{"formula": "α-AgGaO2", "sg": "R-3m", "case": "Hg substituting for Ag, 7.69% Hg", "xc": "HSE06", "calculated HOMO-LUMO energy gap ΔEHL [eV]": 0.000}
{"formula": "tetragonal KNa2AsS4", "sg": "No. 121", "case": "neutral antisite arsenic on the sodium sublattice, 32 atoms per supercell", "xc": "DD-PBE0", "calculated HOMO-LUMO energy gap ΔEHL [eV]": 2.387}